Calculated properties

YSc3Al4N8 (Cm) / optPBE-vdW (remark: doubtful: it includes the strain energy of another functional's geometry) / formation energy -1.55 eV/atom
tetragonal Ta-Ru-Co compound TaRuCo<sub>2</sub> (100) surface (I4/mmm), 9.2 Å thick / GGA-PBEsol / surface energy 3.27 J/m2
trigonal Pt3 S3 Se7 Sn2 (P3m1), neutral S antisite on the Se site (SSe) (site 3 of 7), 45-atom supercell, elemental reference states / mBEEF (remark: doubtful: it includes the strain energy of another functional's geometry) / formation energy -0.29 eV
SrAg2Al5 (Immm), Cd substituting for Ag, 1 in 8 / r2SCAN+SOC / density of states within about 0.4 eV of the Fermi level 0.279 states/eV per atom
3C-aluminum nitride, substitutional Li impurity at the Al site (LiAl), sublattice concentration 1/27 / GGA-PBEsol / calculated widest gap near the Fermi level 2.705 eV / calculated gap between filled and empty levels 0.000 eV [experiment: undoped AlN (zincblende, F-43m): band gap = 5.4 eV (0 K)]
rhombohedral Ca-Pd-Bi compound Ca<sub>2</sub>Pd<sub>3</sub>Bi (R-3m), neutral interstitial H atom (H<sub>i</sub>), 24 atoms per supercell / r2SCAN+rVV10 / density of states within about 0.4 eV of the Fermi level 0.414 states/eV per atom
rhombohedral Sc-Fe-Ir compound Sc<sub>2</sub>Fe<sub>3</sub>Ir (R-3m), neutral vacant Fe site (VFe), 24-atom supercell, elemental reference states / HSE06 (remark: doubtful: it includes the strain energy of another functional's geometry) / formation energy 2.56 eV
tetragonal Nb-Ru-Al compound Nb<sub>2</sub>Ru<sub>3</sub>Al (110) surface (P4/mmm), 6.6 Å thick / WC (remark: doubtful: it includes the strain energy of another functional's geometry) / surface energy 2.47 J/m2